Computed values

crystal & symmetry & case & method & remark & result \\
\hline
perovskite BaTiO3 with 2 In for Ti and 1 O vacancy in 8 formula units & - & lowest arrangement found, stress-free, space group P1, pseudocubic axes a ≤ b ≤ c & DFT (PBEsol) & not checked against measurements & lattice parameter along the a axis 4.046 Å; unit-cell dimension b 4.046 Å; c lattice parameter 4.064 Å; cell volume divided by the number of formula units 66.53 Å³; ⟨B–X–B⟩ angle (B = octahedral cation, X = bridging anion) 171.6 °; largest departure of a unit-cell angle from 90° 0.2 ° \\
silicon-rich hydrogenated amorphous silicon nitride (SiN:H) with 13% H (modelled as Si52N56H16) & - & reaction Si-H + HCl → Si-Cl + H2 of one molecule with one Si-H bond, at one 1.49 Å bond picked as typical, with the attacked Si bonded to 1 H, 1 N and 2 Si, and the leaving H to 1 Si & r2SCAN+rVV10 & this method missed its lab check on reaction energies; the glass is a bond-switching model & energy of reaction (referenced to the free gas and pristine glass, with the byproduct desorbed to the gas phase, negative when favorable) -0.25 eV \\
2H-MoSe₂ (P63/mmc) substitutionally doped with germanium to 6.7×10²⁰ cm⁻³ (2.08% of the selenium sites) & - & bulk layered crystal, periodic array of neutral dopants, at the undoped r2SCAN+rVV10 lattice, no spin-orbit coupling & TASK on r2SCAN+rVV10 geometries & not checked against measurements & height of the conduction valley at 0.25 of the K-to-H distance above the conduction band minimum in the pristine host 0.033 eV; doping-induced change in the energy of the conduction valley at 0.25 of the way along K→H relative to the CBM 0.002 eV; valence-band maximum minus the K valence-valley energy, undoped host 0.329 eV; doping-induced change in the depth of the K valence valley below the VBM -0.182 eV \\
C-type yttrium sesquioxide & - & defect pair of Si substituting for Y and an O vacancy, charge -1, on the Y site with 6 O at 2.25 to 2.33 Å & r2SCAN meta-GGA & such values missed their lab check & initial-state O 1s core-level shift ΔE_B with respect to the perfect crystal for the atom at 2.2 Å from the defect centre 0.62 eV; initial-state O 1s core-level shift ΔE_B with respect to the perfect crystal for the atom at 2.3 Å from the defect centre 0.59 eV; initial-state chemical shift of the O 1s binding energy with respect to the defect-free host, averaged over 2 atoms located 2.9 Å from the center of the defect -0.77 eV; initial-state O 1s core-level shift ΔE_B with respect to the perfect crystal for the atom at 3.5 Å from the defect centre -0.18 eV; O 1s binding energy shift from the defect-free crystal in the initial-state approximation, for one atom 3.6 Å from the defect centre (lower value of 2 site types at this distance) -1.05 eV; O 1s BE shift vs. defect-free bulk in the initial-state approximation (single atom 3.6 Å from the defect centre, higher-valued of 2 environments at this distance) -0.04 eV \\
bare GeO₂(110) in the rutile structure & - & ordered monolayer of the amine C8H19N (R-NH2 → RNH2*, R = octyl), 3.74 molecules per nm², 2 per cell & rev-vdW-DF2 & this kind of calculation missed its lab check; sensitive to the slab's thickness; such tilts were far too large & avg. tail tilt vs. surface normal 48.5 ° \\
polar orthorhombic (Pca21) HfO2 with Gd on 6.25% of the cation sites and compensating vacancies on 1.56% of the O sites & - & (001) film at -2% biaxial strain, one quasi-random Hf30Gd2O63 cell, uniform polarization reversal with oxygen crossing the cation planes, through Pbcm & DFT-LDA & not checked against measurements & transition-state energy for polarization switching, relative to the initial polar state 136.7 meV per formula unit; relative energy of the reversed state (initial state = 0, dopants not redistributed) 2.7 meV per formula unit; P_s = ΔP/2 along the c axis 67.0 μC/cm² \\
N₂O* → N₂* + O* step on ruthenium(0001) carrying 3.1 preadsorbed N,N'-dimethylacetamidinate (Me-amd) ligands per nm² & - & 1.59 nm² cell, Me-amd: N,N'-dimethylacetamidinate & RPBE//rev-vdW-DF2 & the saddle has no imaginary mode on a rigid slab; the saddle is mainly another motion than the bond's breaking; the clean surface's cell may differ in width & TS energy shift, covered minus clean surface, gas-referenced 0.57 eV \\
reaction SiH3CH3* → CH3* + SiH3* on Co/Si-terminated CoSi(100) precovered with 3.2 Me-amd per nm² & - & 1.56 nm² cell, Me-amd: N,N'-dimethylacetamidinate & r2SCAN+rVV10//rev-vdW-DF2 & the same calculation in rev-vdW-DF2 missed its lab check on clean surfaces' barriers; the layer has a lower arrangement that the search missed; the clean surface was searched harder than the layer; the slab's lower magnetic state isn't used; the clean surface's cell may differ in width; the clean surface's value is doubtful & TS energy shift, covered minus clean surface, gas-referenced 1.07 eV \\
amorphous Ga-Zn oxide (Ga:Zn = 1:5) & - & Zn atom (bonded to 4 O; 3.44 Å from the defect) at an O vacancy (charge +2; the missing O was bonded to 4 Zn; nearest metals Zn at 2.3 Å, Zn at 2.4 Å, Zn at 2.6 Å, Zn at 3.3 Å and Zn at 3.4 Å) & LAK on r2SCAN geometries & such values missed their lab check; a learned potential made the glass; the sign means little, as η is near 1 & ⁶⁷Zn quadrupole coupling constant (C_Q) -29.6 MHz \\
SiH₂Cl₂ adsorbed on Ge(100)-(2×1) with one SH and one H per dimer, all SH on the same side of the row & - & coverage 0.78 per nm², intact & r2SCAN+rVV10 & - & distortion energy of the surface on adsorption 0.01 eV; molecular deformation energy on adsorption 0.01 eV; adsorbate-slab interaction energy, excluding deformation energies -0.40 eV; non-local van der Waals contribution to the adsorption energy -0.22 eV; ΔZPE_ads 0.02 eV; highest harmonic wavenumber of the adsorbate 2311 1/cm \\
zinc blende Si₀.₅Ge₀.₅ & F4̄3m & Mn interstitial, an ordered alloy, in the lowest form on its migration path & DFT (PBEsol) & not checked against measurements & defect relaxation volume for q = 0 2.8 Å³ \\
clean (100) surface of MgO & - & one impact of a neutral 50 eV Ar atom, incident along the normal, aimed at a point 0.1 Å from the highest Mg atom, on a line that passes 0.10 Å from Mg at the top and 0.09 Å from O 2.1 Å below the top, slab at 0 K & r2SCAN molecular dynamics & one trajectory, not a mean & kinetic energy of the remaining atoms at the end of the simulation (326 fs) 11.93 eV; ΔE_pot at end of run (326 fs) 11.61 eV; heat carried away to the surrounding material via damping during the entire 326 fs simulation 24.34 eV \\